[HSE06-D3(BJ)//r2SCAN+rVV10] hydroxylated α-cristobalite SiO₂(101) (single silanols, 4.9 OH/nm²), reaction O-W(NtBu)2(NMe2)* + H → O-W(NtBu)2(NMeCH2)* + H2 (hydrogen abstraction by a radical; following O-H* + W(NtBu)2(NMe2)2 → O-W(NtBu)2(NMe2)* + HNMe2; the grafted W is bonded to one O of the surface), 1.63 nm² cell: calculated HOMO–LUMO gap of the thin slab before reaction (including surface states) = 5.08 eV, pre-reaction HOMO level of the slab relative to E_vac = -6.15 eV, lowest unoccupied energy level of the starting slab with respect to vacuum = -1.07 eV, calculated HOMO–LUMO gap of the thin slab at the TS (including surface states) = 2.82 eV, calculated energy gap of the reacted thin slab including surface states once any gaseous product has left = 2.20 eV, E_HOMO (slab, vs. vacuum, after reaction, any gas product removed) = -4.29 eV
[HSE06-D3(BJ)//r2SCAN+rVV10] bare Si(100)-p(2×2) with buckled dimers, reaction SiH2I2 → SiH2I* + I* (dissociative adsorption), 1.18 nm² cell (remark: its k-points omit Γ, so the gap may be too wide): calculated HOMO–LUMO gap of the thin slab before reaction (including surface states) = 0.80 eV, pre-reaction HOMO level of the slab relative to E_vac = -5.50 eV, lowest unoccupied energy level of the starting slab with respect to vacuum = -4.70 eV, calculated thin-slab band gap including surface states with the products adsorbed = 1.07 eV
[HSE06-D3(BJ)//r2SCAN+rVV10] H-terminated Ge(111) (one H per surface Ge atom), etch step (*Ge)3GeH + I(g) → (*Ge)3Ge• + HI(g) (I• taking H), 1.25 nm² cell (remark: its k-points omit Γ, so the gap may be too wide): calculated HOMO–LUMO gap of the thin slab before the step, including surface states = 1.82 eV, E_HOMO (slab, before reaction, vs. vacuum) = -4.87 eV, pre-reaction lowest unoccupied energy level of the slab with respect to vacuum = -3.05 eV, calculated thin-slab E_gap incl. surface states after reaction and desorption of any volatile product = 0.89 eV, highest occupied eigenvalue of the reacted slab, referenced to the vacuum level, with no gas-phase products present = -4.88 eV, lowest unoccupied eigenvalue of the reacted slab, referenced to the vacuum level, with no gas-phase products present = -3.99 eV